Calculated properties

Cr2Se2IBr in No. 25, (013) facet
functional: r²SCAN+rVV10
surface energy: 0.3 J/m2

MgTa2N4 in No. 122
functional: r²SCAN
magnetic moment: 0.0 μB/atom

TiRuO4 in No. 113
functional: r²SCAN
density: 5.60 g/cm³
cohesive energy: 5.94 eV/atom

Ba2LuO3(O2) in No. 59
functional: r²SCAN
density: 6.58 g/cm³
energy above competing phases: 79 meV/atom
cohesive energy: 5.49 eV/atom
states at Fermi level: 0.09 per eV per atom

Li4CoFeS4 in Cm
functional: r²SCAN
formation energy: -1.1 eV/atom

Y3Ni2Al3O12 in No. 148
functional: r²SCAN
remark: the magnetic order is undecided
largest atomic moment: 1.61 μB
magnetisation: 0.11 T
lead of parallel spins over the best other order: 0.0 meV per magnetic atom

CuO in No. 57
functional: r²SCAN+U+rVV10
largest atomic moment: 0.65 μB
magnetisation: 0.00 T
lead of parallel spins over the best other order: -64 meV per magnetic atom
measured: CuO (C2/c): ordered moment = 0.65 μB (for Cu)

KAu3GeS4 in No. 15
functional: r²SCAN
computed band gap: 1.9 eV